First-principles data

1. TiSi3 electrode on amorphous HfO2: r2SCAN (remark: a learned potential made the glass) workfunction of the detached gate metal 4.320 eV, work of adhesion W_ad for rigid separation 1.819 J/m^2